Q: What does HSE06 give for orthorhombic MgSiN₂ (Pna2₁, no. 33) (carriers: electrons)?
A: The effective mass m* of electrons along the axis of smallest mass from the HSE06 hybrid functional is 0.36 m_0, the HSE06 electron effective mass along the heaviest direction is 0.38 m_0, the assured electron density-of-states effective mass (HSE06) is 0.36 m_0, the HSE06 conduction-band complexity factor is 1, the assured electron complexity factor (HSE06) is 1 and the HSE06 minimum direct CB1–CB2 splitting near the CBM is 1.07 eV.